First-principles data

hybrid DFT (HSE06) predicts that CoRh2Pt in I-4m2, tetragonal has a calculated band gap of 0.00 eV.

GLLB-SC predicts that Al2S3 in C2/m, monoclinic (cell parameters taken from Ga2S3) has a calculated Eg^dir of 4.278 eV. Experimentally, unstrained Al2S3 (P61) has a band gap of 4.1 eV.

DFT (r2SCAN) gives BaCuZn2Ga in Imm2 (on the lattice of BaAgZn2Ga) a mean distance to the closest neighbouring atom of 2.762 Å and an average Cu-site bond length (4 nearest neighbors) of 2.620 Å.

DFT (PBEsol) predicts that FrCdCl3 in P63/mmc has a polycrystalline shear modulus in the Voigt-Reuss-Hill approximation of 4.16 GPa, a VRH-averaged elastic modulus E of 11.38 GPa, an elastic stiffness constant C11 of 25.69 GPa, an elastic stiffness constant C12 of 9.38 GPa and an elastic stiffness constant C13 of 5.57 GPa.